Within r²SCAN, ZrMnPt$_2$ (I4/mmm) is found to have an electrons per atom (filled shells, Zr 4d) of 3.1, a band centre from the Fermi level (filled shells, Zr 4d) of -3.24 eV, an electrons per atom (filled shells, Mn 3d) of 5.4, a band centre from the Fermi level (filled shells, Mn 3d) of -3.55 eV, an electrons per atom (filled shells, Pt 5d) of 9.0 and a band centre from the Fermi level (filled shells, Pt 5d) of -4.04 eV.
Sc$_4$NiAu$_2$Zn (R$\bar{3}$m) was studied in r²SCAN, where its electrons per atom (filled shells, Sc 3d) equals 2.0, its band centre from the Fermi level (filled shells, Sc 3d) equals -2.16 eV, its electrons per atom (filled shells, Ni 3d) equals 8.9, its band centre from the Fermi level (filled shells, Ni 3d) equals -1.88 eV, its electrons per atom (filled shells, Au 5d) equals 9.5 and its band centre from the Fermi level (filled shells, Au 5d) equals -5.40 eV.